{"compound": "In3Al4As4Sb3", "space_group": "Cm", "system": "Al-site Mg (site 4 of 4), 1 in every 12 substituted", "method": "DFT-r2SCAN", "substitutional energy [eV]": 0.2}
{"compound": "CuPN2", "space_group": "I-42d", "system": "P-site Bi, 1 in every 8 substituted", "method": "DFT-HSE06", "substitutional energy [eV]": 6.5}
{"compound": "CoAl6Si2", "space_group": "P31m", "system": "Si-site Ge, 1 in every 12 substituted", "method": "DFT-r2SCAN", "substitutional energy [eV]": 0.0}
{"compound": "L10 AuCu", "system": "Au-site Si, 1 in every 16 substituted", "method": "BEEF-vdW", "remark": "doubtful: it includes the strain energy of another functional's geometry", "substitutional energy [eV]": 0.3}
{"compound": "La3Pd4Ge4", "space_group": "C2/m", "system": "Ga substituting for Ge (5-fold site), 1 in 12", "method": "PET-MAD-S 1.6 (machine-learned potential)", "substitutional energy [eV]": 0.1}
{"compound": "TaPtSe2Te2", "space_group": "P-3m1", "system": "Se-site As, 1 in every 8 substituted", "method": "optB88-vdW", "substitutional energy [eV]": 0.4}
{"compound": "SbSI", "space_group": "C2/m", "system": "Te substituting for I, 1 in 12", "method": "rVV10", "substitutional energy [eV]": 1.8}
{"compound": "orthorhombic copper zinc silicon selenide", "system": "Si-site Ag, 1 in every 4 substituted", "method": "DFT-HSE06", "remark": "doubtful: it includes the strain energy of another functional's geometry", "substitutional energy [eV]": 3.4}